Calculations on Ce1 In4 [Imma] with PBE yield a V/N of 26.4 Å^3/atom.